{"compound": "trimethylaluminum (TMA) adsorbed on clean Al(111)", "system": "coverage 0.91 per nm², intact", "method": "r2SCAN+rVV10", "work function change on adsorption [eV]": 0.08}
{"compound": "acac adsorbed on Al/Ni-terminated NiAl(110) precovered with 12.8 Al per nm²", "system": "0.94 nm² cell, acac: acetylacetonate", "method": "rev-vdW-DF2", "remark": "the surface itself rearranges", "work function change on adsorption [eV]": -0.87, "highest harmonic wavenumber of the adsorbate [cm-1]": 3059}
{"compound": "O2 on clean Ti(0001)", "system": "coverage 0.84 per nm², reacted: split into 2 × O (on Ti), 1 O-O bond opened", "method": "r2SCAN+rVV10", "remark": "the slab's magnetism is unchecked; the slab's magnetism is probably much exaggerated", "work function change on adsorption [eV]": 0.08, "magnitude of the adsorbate's Hirshfeld spin moment [μB]": 0.02}
{"compound": "Sc(cyclo[CCHCHCHCH]) adsorbed on Al/Sc-terminated Al3Sc(111) precovered with 10.3 N per nm²", "system": "1.16 nm² cell", "method": "rev-vdW-DF2", "remark": "the surface itself rearranges; the layer rearranges into a higher form than its reference, and a lower one may exist; may include a further rebuilding of the surface", "work function change on adsorption [eV]": -0.88, "highest harmonic wavenumber of the adsorbate [cm-1]": 3123}
{"compound": "Si2H6 on clean CoSi2(111) with a Si-Co-Si trilayer termination", "system": "coverage 0.91 per nm², intact", "method": "r2SCAN+rVV10", "remark": "at best metastable, as a reacted form is lower in r2SCAN+rVV10", "work function change on adsorption [eV]": -0.04}